| Formula | Symmetry | System | Method | Result | experimental value |
|---|---|---|---|---|---|
| Ni3Fe | I4/mmm | -0.75% uniaxial deformation along [110] | PBE | DOS within ~0.2 eV of EF 1.014 states/eV per atom; ⟨vF⟩ 2.369 10⁵ m/s; spin polarisation of the electronic states near the Fermi level -68.42 %; maximum spin magnetic moment on a single atom 2.821 Bohr magnetons; E_strain 0.540 meV/atom; longitudinal stress in uniaxial tension (+) or compression (−) -1.998 GPa | unstrained Ni3Fe (Cu3Au type, Pm-3m): ordered moment 2.99 μB (for Fe, ordered state) |
| InScO3 | R32 | +1.5% shear strain between [1-100] and [0001] | PET-OMat-S (machine-learned potential) | E_strain 0.576 meV/atom; shear stress τ 0.974 GPa | - |
| Al8P7As | Cm | - | MS2 | computed Eg 1.87 eV | - |
| CdSn2ZnO4 | P4mm | - | PBE+D3(BJ) | average volume per atom 15.3 A^3/atom | - |
| TaZr2TiSi8 | Amm2 | - | PET-OMAD-S (machine-learned potential) | min. optical phonon freq. at Γ (imag. as negative) 127.2 1/cm | - |
| K2SnBr6 (potassium hexabromostannate) | P4/mnc | - | r2SCAN | cell parameter a 7.355 Å; unit-cell parameter c 11.06 Å; ρ 3.754 g cm⁻³; mean nearest-neighbour distance 2.808 Å | K2SnBr6 (phase not stated): density 3.783 g/cm³ |
| Mg2ZrTiO6 | P4/mmm | - | rigid-ion Morse (force field) | average volume per atom 12.5 A^3/atom | - |
| GeSi5C5Sn | P3m1 | (0001) plane strained biaxially by -1.2% | rev-vdW-DF2 | average volume per atom 12.7 A^3/atom | - |